Compound	Case	Theory	Remark	Lower limit of log_10[R$_{uptake}$(W(110))/R$_{uptake}$(SiO$_2$)] at 350 °C	Upper limit of log10(R_W(110)/R_SiO$_2$) for uptake at 350 °C
bare W(110) versus amorphous SiO2 with 4.1 OH per nm²	initial uptake of trichloro(cyclopentadienyl)hafnium after the inhibitor acetylacetone (enol) (100 Pa; a layer with a one-molecule gap in each cell wherever it stays), precursor at 10 Pa	transition-state theory on rev-vdW-DF2//r²SCAN+rVV10 (no better than guessing on published processes)	this method missed its lab check on sticking probabilities; first steps on ideal surfaces, not a film's selectivity; one patch of a glass that a learned potential made; the limits are for a further step that takes 1 s or no time; the slab has a lower form; this approach missed its lab check on selectivity; uptake on SiO2 may be too low; uptake on W(110) may be too high	0.4	3.6